formula	symmetry	system	functional	net magnetic moment μ [Bohr magnetons per atom]
GdCu2	Imma, No. 74	ε_biax = +3% in the (001) plane	GGA-PBEsol	2.39
YCo2Sb2	I4/mmm, No. 139	-	HSE12s	0.64
Cd2NiC10N4O8H14Cl4	P-1	-	PBEsol+SOC	0.05
CrBO4	I-4	-	HSE	0.17